DFT results

[scalar-relativistic r²SCAN] isolated neutral Ca–Os atom pair, most stable electronic state found: highest occupied one-electron energy level at an internuclear separation of 0.7 Å = -3.99 eV, highest occupied one-electron energy level at an internuclear separation of 0.8 Å = -4.89 eV, highest occupied one-electron energy level at an internuclear separation of 0.9 Å = -6.31 eV, highest occupied one-electron energy level at an internuclear separation of 1 Å = -5.91 eV, highest occupied one-electron energy level at an internuclear separation of 1.1 Å = -5.52 eV, highest occupied one-electron energy level at an internuclear separation of 1.2 Å = -5.26 eV